{"formula": "Ag1 Ga2 Sr1 Zn1", "sg": "I-4m2, tetragonal", "xc": "vdW-DF-cx", "DOS within ~0.2 eV of EF [states/eV per atom]": 0.440}